Simulation summary

Calculations on Al<sub>5</sub>In<sub>3</sub>Se<sub>8</sub> in No. 8 with HSE06+D3 yield a mixing energy relative to InSe and AlSe in the P63/mmc structure of -2.632 meV atom⁻¹.